In4AlN5 in R-3m was studied in MACE-MPA-0 (machine-learned potential), where its enthalpy of formation equals 0.03 eV/atom.